Zn substituting for Al at the Σ3 (111)[1-10] symmetric tilt grain boundary in CsCl-type RuAl, solute coverage of 1.62 nm⁻² by r2SCAN meta-GGA (remark: not checked against measurements) => lowest segregation energy relative to the same kind of site in bulk RuAl (negative if bound) -0.70 eV